Simulation summary

formula	symmetry	case	theory	remark	formation energy [eV]
Hf$_{7}$TaC$_{6}$N$_{2}$	#8	neutral C-site vacancy (site 4 of 6), 48-atom simulation cell, with respect to the elemental phases	r2SCAN	-	0.98
Zr$_{3}$Nb$_{5}$C$_{4}$N$_{4}$	#1	neutral antisite C on the N sublattice (site 2 of 4), 32-atom simulation cell, with respect to the elemental phases	HSE06	doubtful: it includes the strain energy of another functional's geometry	1.70
V$_{5}$Mo$_{4}$	#139	neutral N interstitial, Mo-rich limit, 27-atom supercell	r2SCAN+SOC	doubtful: it includes the strain energy of another functional's geometry	-2.34
Hf$_{6}$IrSb$_{2}$	#157	neutral antisite Ir on the Hf sublattice (14-fold site), 27-atom simulation cell, with respect to the elemental phases	optB88-vdW	doubtful: it includes the strain energy of another functional's geometry	0.84
Pt$_{2}$Al	#139	neutral O interstitial, Al-rich limit, 27-atom supercell	rMS-RPBEl	doubtful: it includes the strain energy of another functional's geometry	0.96
Zr2TiVS8	P-3m1	neutral S vacancy (site 1 of 4), 36-atom cell, from the pure elements	SevenNet-0+D3(BJ) (machine-learned potential)	-	2.01
Li3SrNb4O12	Im-3	neutral Li vacancy, 40-atom cell, from the pure elements	PBEsol	-	2.21
Y$_{3}$Zr$_{2}$N$_{4}$	#164	neutral N-site vacancy (site 2 of 2), 36-atom simulation cell, with respect to the elemental phases	HSE06	doubtful: it includes the strain energy of another functional's geometry	3.80
Ti$_{6}$PdSn	#200	neutral Ti-site vacancy, 32-atom simulation cell, with respect to the elemental phases	PET-MAD-S 1.6 (machine-learned potential)	-	2.09
Y$_{2}$AuZn	#123	neutral antisite Y on the Zn sublattice, 32-atom simulation cell, with respect to the elemental phases	PBEsol	-	2.09
ScRh6Ga5	C2/m	neutral Rh vacancy (next to 6 Ga, 6 Rh and 2 Sc), 36-atom cell, from the pure elements	HSE06	doubtful: it includes the strain energy of another functional's geometry	1.85
ordered YIn$_{1.5}$Al$_{1.5}$N$_{4}$	#81	neutral Y-site vacancy (site 2 of 2), 32-atom simulation cell, with respect to the elemental phases	PET-OMat-S (machine-learned potential)	-	8.37
TaWMo$_{2}$C$_{4}$	#156	neutral C-site vacancy (next to 6 Mo), 32-atom simulation cell, with respect to the elemental phases	r2SCAN	-	2.02
Sr2ScRuO6	#148	Ru_Sr^0 center, pure-element reservoirs, 30-atom supercell	r2SCAN	not the ground state; doubtful	7.59
SnSiGe2	Pmc21	neutral Ge vacancy (site 4 of 4), 32-atom cell, from the pure elements	HSE06	doubtful: it includes the strain energy of another functional's geometry	2.25
HfZr2Pd4As4	P1	neutral Zr vacancy (5-fold site), 33-atom cell, from the pure elements	optB88-vdW	doubtful: it includes the strain energy of another functional's geometry	3.06
K$_{3}$TiTa$_{2}$O$_{9}$	#164	neutral native O interstitial, 30-atom simulation cell, with respect to the elemental phases	r2SCAN+rVV10	-	1.23
Ca$_{2}$RuAgO$_{6}$	#146	neutral Ca-site vacancy (site 2 of 2), 40-atom simulation cell, with respect to the elemental phases	HSE06	doubtful: it includes the strain energy of another functional's geometry	9.41
TiW	#146	neutral H interstitial, W-rich limit, 32-atom supercell	HSE06	doubtful: it includes the strain energy of another functional's geometry	-0.73
In$_{2}$GaAs$_{3}$	#6	neutral In-site vacancy (site 2 of 4), 24-atom simulation cell, with respect to the elemental phases	r2SCAN+SOC	doubtful: it includes the strain energy of another functional's geometry	3.63
CdIn$_{4}$Sb$_{4}$Se	#8	neutral antisite Sb on the In sublattice (site 4 of 4), 30-atom simulation cell, with respect to the elemental phases	HSE06	doubtful: it includes the strain energy of another functional's geometry	1.86
Zr$_{2}$NiAsP	#194	neutral antisite Ni on the Zr sublattice, 30-atom simulation cell, with respect to the elemental phases	MACE-MPA-0 (machine-learned potential)	-	2.81
Ti$_{2}$Rh$_{9}$Zn	#123	neutral Zn-site vacancy, 48-atom simulation cell, with respect to the elemental phases	HSE06	doubtful: it includes the strain energy of another functional's geometry	2.93
ordered Sc$_{0.5}$Al$_{0.5}$N	#6	neutral N-site vacancy (site 5 of 8), 32-atom simulation cell, with respect to the elemental phases	PBEsol	-	5.10